First-principles data

PET-OMat-S (machine-learned potential) gives RuCoHfSi₂ in Cmme a shear modulus (Hill average) of 81.80 GPa, a Young's modulus (Hill average) of 214.1 GPa, a Poisson's ratio (Hill average) of 0.308, a longitudinal speed of sound in a polycrystal of 5.716 km/s, a transverse speed of sound in a polycrystal of 3.008 km/s and an elastic Debye temperature of 410.7 K.
HSE06@PBE predicts that GeSiO4 in Cmmm (-1% biaxial strain in the (100) plane) has a calculated band gap of 5.3 eV.